Simulation summary

A surface Mo atom (bonded to 2 O and 10 Mo, and to O of the adsorbate; 1.1 Å below the adsorbate-free surface's top heavy atom) beside intact adsorbed butanal on p(2×1)-O/Mo(110) (0.5 ML, threefold hollow) (adsorption density 0.89 nm⁻²) was studied in r2SCAN ΔSCF on r2SCAN+rVV10 geometries (remark: its lab check passed, but had no case like this), where its core-level Mo 3d5/2 binding energy (from the Fermi level, calibrated to one measured line) equals 228.40 eV, its core-level Mo 3d5/2 binding-energy shift (relative to the substrate's own line) equals 0.50 eV, its initial-state part of the Mo 3d5/2 shift (relative to the substrate's own line) equals 0.57 eV and its final-state (screening) part of the Mo 3d5/2 shift (relative to the substrate's own line) equals -0.07 eV.